compound & system & functional & nearest-neighbour distance from the molecule's O to surface Mo [Å] & vertical distance of the precursor's Mo above the undisturbed layer's highest heavy atom [Å] & total Bader charge of the adsorbed molecule [e] \\
\hline
Mo(110) (clean surface) & MoO2Cl2 adsorbed on a full inhibitor layer of (dimethylamino)trimethylsilane (bound by SiMe3(NMe2) → SiC5H14N* + ½ H2; 2.0 per nm²), 1.54 nm² of surface per supercell & r2SCAN+rVV10 & 2.01 & -1.0 & -0.99 \\